Calculated properties

WTe$_2$, ultrathin sheet / LAK (remark: without LO-TO splitting) / highest Γ-point phonon frequency: 245 cm⁻¹
Ba2CrReO6 in Fm-3m / MACE-MPA-0 (machine-learned potential) (remark: without LO-TO splitting) / highest Γ-point phonon frequency: 606 cm⁻¹
tetragonal Cu$_2$CN$_2$ in I4/mmm, -1.5% biaxial strain in the (100) plane / PBEsol (remark: without LO-TO splitting) / highest Γ-point phonon frequency: 1986 cm⁻¹
trigonal ordered GaP$_{0.5}$As$_{0.5}$ in P3m1, -3% biaxial strain in the (10-10) plane / PBE+D3 (remark: without LO-TO splitting) / highest Γ-point phonon frequency: 377 cm⁻¹
InGaSeTe in P-6m2, +1% biaxial strain in the (0001) plane / PET-OMat-S+D3(BJ) (machine-learned potential) (remark: without LO-TO splitting) / highest Γ-point phonon frequency: 266 cm⁻¹
trigonal Al$_3$P$_2$As in P3m1, +0.5% uniaxial strain along [0001] / PBEsol (remark: without LO-TO splitting) / highest Γ-point phonon frequency: 431 cm⁻¹
YCu in Pm-3m / PET-OMat-S (machine-learned potential) (remark: without LO-TO splitting) / highest Γ-point phonon frequency: 141 cm⁻¹
orthorhombic La$_3$GeN$_3$O$_2$ in Fmm2 / MACE-MPA-0 (machine-learned potential) (remark: without LO-TO splitting) / highest Γ-point phonon frequency: 741 cm⁻¹
cubic C in Fd$\bar{3}$m, -2% uniaxial strain along [001] / PBE (remark: without LO-TO splitting) / highest Γ-point phonon frequency: 1323 cm⁻¹ [expt.: unstrained C (diamond, Fd-3m): highest zone-centre phonon = 1332 cm⁻¹ (single crystal, Raman)]
Bi2S3 in R-3m / rev-vdW-DF2 (remark: without LO-TO splitting) / highest Γ-point phonon frequency: 258 cm⁻¹
PbFCl-type ZrOS / PBEsol (remark: without LO-TO splitting) / highest Γ-point phonon frequency: 568 cm⁻¹
cubic PtSi in P2$_1$3 / PBE (remark: without LO-TO splitting) / highest Γ-point phonon frequency: 289 cm⁻¹
trigonal GaAlAsSb in P3m1 / PBE+D3(BJ) (remark: without LO-TO splitting) / highest Γ-point phonon frequency: 329 cm⁻¹
WMoB in P3m1 / PET-OMat-S (machine-learned potential) (remark: without LO-TO splitting) / highest Γ-point phonon frequency: 680 cm⁻¹
trigonal HgTiCO in P3m1 / MACE-MPA-0 (machine-learned potential) (remark: without LO-TO splitting) / highest Γ-point phonon frequency: 614 cm⁻¹
C11b Cr$_2$Al, +1% uniaxial strain along [110] / PBEsol (remark: without LO-TO splitting) / highest Γ-point phonon frequency: 397 cm⁻¹